Within HSE12, Ta2NbIn (space group P4/mmm) is found to have a density of states within about 0.2 eV of the Fermi level of 0.368 states/eV per atom. Sr2Au (space group Cmce) was studied in GGA-PBEsol, where its density of states within about 0.2 eV of the Fermi level equals 0.793 states/eV per atom. Within r²SCAN, TaHf2Si6 (space group No. 21) is found to have a density of states within about 0.2 eV of the Fermi level of 0.248 states/eV per atom. AlAg (space group No. 62) was studied in GGA-PBEsol, where its density of states within about 0.2 eV of the Fermi level equals 0.258 states/eV per atom. Pt2CuZn (space group Cmmm) was studied in HSE12s, where its density of states within about 0.2 eV of the Fermi level equals 0.256 states/eV per atom and its mean Fermi velocity equals 9.805 10⁵ m/s. Within WC, AlIn (space group No. 12) is found to have a density of states within about 0.2 eV of the Fermi level of 0.426 states/eV per atom, a mean Fermi velocity of 13.87 10⁵ m/s, a Drude plasma energy (mean over directions) of 11.50 eV and a resistivity times mean free path, ρλ (mean over directions) of 5.966 10⁻¹⁶ Ω m². Within MS-PBEl, GaCu2Zr (space group No. 225) is found to have a density of states within about 0.2 eV of the Fermi level of 0.285 states/eV per atom and a mean Fermi velocity of 7.824 10⁵ m/s. Within MS2, BiPtBaO6 (space group No. 149) (+1% uniaxial strain along [11-20]) is found to have a density of states within about 0.2 eV of the Fermi level of 0.876 states/eV per atom. Within GGA-PBEsol, AlMn2V (space group No. 225) (remark: doubtful) is found to have a density of states within about 0.2 eV of the Fermi level of 0.721 states/eV per atom, a mean Fermi velocity of 2.216 10⁵ m/s, a spin polarisation near the Fermi level of -90.72 % and a largest spin moment on one atom of 1.325 μB. In the lab, AlMn2V (Fm-3m) shows an ordered moment of 1.5 μB (L21, for Mn, 298 K, neutron powder diffraction). palladium monosilicide (space group No. 221) was studied in HSE, where its density of states within about 0.2 eV of the Fermi level equals 0.268 states/eV per atom and its mean Fermi velocity equals 11.05 10⁵ m/s. Within HSE, Pd4Se (space group P-421c) (+3.6% uniaxial strain along [001]) is found to have a density of states within about 0.2 eV of the Fermi level of 0.345 states/eV per atom, an energy relative to the unstrained cell of 5.370 meV/atom and a uniaxial stress, positive in tension of 2.814 GPa. Ag2In (space group Cmcm) was studied in r2SCAN+rVV10, where its density of states within about 0.2 eV of the Fermi level equals 0.260 states/eV per atom. GeSiC (space group No. 8) was studied in r2SCAN+SOC, where its density of states within about 0.2 eV of the Fermi level equals 0.091 states/eV per atom. PtLaAl (space group No. 129) was studied in BLYP, where its density of states within about 0.2 eV of the Fermi level equals 0.646 states/eV per atom. Within SOGGA, CoRuHf4 (space group No. 97) is found to have a density of states within about 0.2 eV of the Fermi level of 0.916 states/eV per atom. Ti3WSi4 (space group No. 25) was studied in HSEsol, where its density of states within about 0.2 eV of the Fermi level equals 0.327 states/eV per atom. Al2Mn (space group No. 123) (on the lattice of MnGa2) was studied in r2SCAN+SOC, where its density of states within about 0.2 eV of the Fermi level equals 0.439 states/eV per atom, its largest spin moment on one atom equals 2.253 μB and its largest orbital moment on one atom, in size equals 0.003 μB. Within WC, ErNaSe2 (space group No. 166) is found to have a density of states within about 0.2 eV of the Fermi level of 4.100 states/eV per atom, a mean Fermi velocity of 0.278 10⁵ m/s, a spin polarisation near the Fermi level of -96.96 % and a largest spin moment on one atom of 2.659 μB. Within DFT-LDA, ScNiCuZn (space group F-43m) is found to have a density of states within about 0.2 eV of the Fermi level of 0.575 states/eV per atom and a mean Fermi velocity of 5.241 10⁵ m/s. Within TM, L10 CdPd is found to have a density of states within about 0.2 eV of the Fermi level of 0.247 states/eV per atom and a mean Fermi velocity of 10.97 10⁵ m/s. Sc2Ge (space group P4/nmm) (on the lattice of Ti2Ge) was studied in GGA-PBEsol, where its density of states within about 0.2 eV of the Fermi level equals 0.681 states/eV per atom, its Drude plasma energy (mean over directions) equals 2.809 eV, its Drude plasma energy (in the basal plane) equals 2.959 eV, its Drude plasma energy (along c) equals 2.479 eV, its resistivity times mean free path, ρλ (mean over directions) equals 18.35 10⁻¹⁶ Ω m² and its resistivity times mean free path, ρλ (in the basal plane) equals 16.70 10⁻¹⁶ Ω m². AgCd (space group No. 129) (on the lattice of AuAg) was studied in r²SCAN, where its density of states within about 0.2 eV of the Fermi level equals 0.255 states/eV per atom, its mean Fermi velocity equals 12.48 10⁵ m/s, its Drude plasma energy (mean over directions) equals 9.217 eV, its Drude plasma energy (in the basal plane) equals 9.354 eV, its Drude plasma energy (along c) equals 8.936 eV and its resistivity times mean free path, ρλ (mean over directions) equals 8.729 10⁻¹⁶ Ω m². ZnNiRuSc (space group No. 47) was studied in rSCAN, where its density of states within about 0.2 eV of the Fermi level equals 0.453 states/eV per atom and its mean Fermi velocity equals 4.501 10⁵ m/s. Within r²SCAN, Pb4PtS4Se (space group R-3m) (remark: doubtful) is found to have a density of states within about 0.2 eV of the Fermi level of 0.412 states/eV per atom. BiIn2Se (space group No. 166) (on the lattice of In2BiTe) was studied in DFT-LDA, where its density of states within about 0.2 eV of the Fermi level equals 0.445 states/eV per atom and its mean Fermi velocity equals 8.195 10⁵ m/s. TiZr3N4 (space group No. 25) was studied in r²SCAN, where its density of states within about 0.2 eV of the Fermi level equals 0.281 states/eV per atom. Within r²SCAN, CaPdGa2Ge (space group I4mm) is found to have a density of states within about 0.2 eV of the Fermi level of 0.297 states/eV per atom, a Drude plasma energy (mean over directions) of 5.174 eV, a Drude plasma energy (in the basal plane) of 5.562 eV, a Drude plasma energy (along c) of 4.295 eV, a resistivity times mean free path, ρλ (mean over directions) of 15.29 10⁻¹⁶ Ω m² and a resistivity times mean free path, ρλ (in the basal plane) of 13.89 10⁻¹⁶ Ω m². Within r²SCAN, CuCo3Ta2 (space group No. 166) is found to have a density of states within about 0.2 eV of the Fermi level of 0.899 states/eV per atom. Within GGA-PBEsol, CoIrW2 (space group No. 47) is found to have a density of states within about 0.2 eV of the Fermi level of 0.566 states/eV per atom, a mean Fermi velocity of 4.773 10⁵ m/s, a shear modulus (Hill average) of 147.5 GPa, a Young's modulus (Hill average) of 385.8 GPa, a Drude plasma energy (mean over directions) of 6.041 eV and a resistivity times mean free path, ρλ (mean over directions) of 8.948 10⁻¹⁶ Ω m². GaB2 (space group No. 191) was studied in GGA-PBEsol, where its density of states within about 0.2 eV of the Fermi level equals 0.157 states/eV per atom and its mean Fermi velocity equals 15.79 10⁵ m/s. Within DFT-LDA, ZrHf3CN3 (space group No. 47) is found to have a density of states within about 0.2 eV of the Fermi level of 0.293 states/eV per atom. Within GGA-PBEsol, InAgSr (space group No. 44) (-0.75% biaxial strain in the (001) plane) is found to have a density of states within about 0.2 eV of the Fermi level of 0.571 states/eV per atom, an energy relative to the unstrained cell of 0.696 meV/atom and a mean in-plane stress, positive in tension of -0.522 GPa.